Calculated properties

Compound, Symmetry, Case, Method, Remark, Result
(11-20) SrBiO3 surface, R-3, 6.1 Å slab, DFT-PBEsol, -, calculated band gap E_g 1.00 eV
Ba2HgO2Br2, C2/m, -, r2SCAN+D4, doubtful, hole conductivity effective mass (directional harmonic mean) 2.985 m_0
Ra2ScWO6, Fm-3m, "Ta incorporated on the W sublattice (Ta_{W}), 1 out of 4", BEEF-vdW, -, DOS near E_F (about ±0.4 eV) 0.273 states/eV per atom
La2PbTiO6, R3, "Bi incorporated on the Pb sublattice (Bi_{Pb}), 1 out of 4", DFT (LDA), doubtful: it includes the strain energy of another functional's geometry, ΔE_sub 1.14 eV
FeRuCo8Cu6, Fmmm, -, PBEsol+DMFT, -, largest screened d-shell local moment in the paramagnetic phase 2.397 Bohr magnetons; maximum instantaneous local moment of a d shell 2.666 Bohr magnetons
Sr4Mg3Al, P4/mmm, -, DFT-PBEsol, without LO-TO splitting, top zone-centre optical mode 182 cm-1
ScPtGa, P-6m2, "Mg incorporated on the Sc sublattice (Mg_{Sc}), 1 out of 12", DFT-r2SCAN, doubtful, ΔE_sub 1.29 eV
La2RuAlO6, R-3, -, SevenNet-0 (machine-learned potential), -, bulk modulus B 175 GPa
Pb4SnSe2Te3, C2/m, "Bi incorporated on the Te sublattice (Bi_{Te}) (site 2 of 2), 1 out of 9", DFT-HSE06, "doubtful: the cells may differ in a second way, such as a distortion that only some of them made, so their differences needn't come from the stated change", calculated largest gap near E_F 0.632 eV
Ba4LaO5, I4, -, DFT-r2SCAN, -, DOS near E_F (about ±0.4 eV) 0.209 states/eV per atom
LaAg4Sn, F-43m, "Pb substituting for Sn, 25% Pb", PBEsol+D3, -, DOS near E_F (about ±0.4 eV) 0.468 states/eV per atom
hexagonal diamond elemental silicon, -, "substitutional Ag dopant (Ag_{Si}), 1 out of 48", MS-B86bl, "doubtful: the moment doesn't fit the electron count, so bands are partly filled on this k-mesh", M_tot per cell 1.5 Bohr magnetons; highest spin moment of any atom 0.157 Bohr magnetons
(001) Au2Pd3Sn2 surface, C2/m, 13.0 Å slab, DFT-r2SCAN, -, workfunction 4.60 eV
SrMg2Zn2Ge2, R-3m, "Li incorporated on the Zn sublattice (Li_{Zn}), 1 out of 8", DFT-HSE06, doubtful, DOS near E_F (about ±0.4 eV) 0.168 states/eV per atom
MoMnAs, F-43m, -, DFT (LDA), doubtful: it includes the strain energy of another functional's geometry, ΔH_f -0.21 eV per atom
(001) InNiO3 surface, Pnma, 7.6 Å slab, DFT-r2SCAN, -, mean nearest-neighbour distance 1.939 angstrom; geometric slab thickness excluding atomic radii 6.759 angstrom; shortest nearest-neighbor distance 1.856 angstrom
Sc2Ta3C4, C2/m, -, r2SCAN+SOC, -, DOS near E_F (about ±0.2 eV) 0.295 states/eV per atom
Sc2InN3, P4/mmm, -, DFT-r2SCAN, -, cell parameter a 3.214 angstrom; unit cell dimension c 13.74 angstrom
orpiment (As2S3), P21/c, "Sb substituting for As (site 2 of 2), 1 in 16", r2SCAN+D3(BJ), -, cell parameter a 4.291 angstrom; cell length b 9.657 angstrom; unit cell dimension c 12.22 angstrom; mean dopant–neighbour distance over the 3 closest atoms 2.472 angstrom; change in average atomic volume 0.850 %
CaPtP, P213, "neutral P vacancy, 24-atom cell", DFT-HSE06, "doubtful: the average over energy may be far from the value at the Fermi level itself, and can even change the other way", DOS near E_F (about ±0.4 eV) 0.362 states/eV per atom
Mg2Cd3S3Se2, Cm, "N substituting for S (next to 1 Cd and 3 Mg), 1 in 9", DFT-r2SCAN, "doubtful: the moment doesn't fit the electron count, so bands are partly filled on this k-mesh", calculated largest gap near E_F 1.692 eV; calculated highest occupied to lowest unoccupied eigenvalue gap 0.000 eV
Ru2CoNi3Al6, P3m1, "neutral Al-on-Ni antisite (site 1 of 3), 36-atom cell", SOGGA, -, DOS near E_F (about ±0.4 eV) 0.420 states/eV per atom
SrMoF6, P312, "neutral Li interstitial defect (Li_{i}), 24-atom supercell", DFT-PBEsol, -, M_tot per cell 7 Bohr magnetons; highest spin moment of any atom 1.431 Bohr magnetons
ZrTa5Al2C4, P-3m1, "Hf incorporated on the Ta sublattice (Hf_{Ta}) (site 3 of 3), 1 out of 20", DFT-r2SCAN, doubtful, ΔE_sub -0.79 eV